Task: estimate the r²SCAN result for LaScAl2O6 [P4/mmm] (at 3 GPa).
Answer: volume 10.0 Å³/atom

Task: estimate the PBEsol+U result for lithium orthomolybdate [Fd3̄m, #227].
Answer: bulk modulus 71 GPa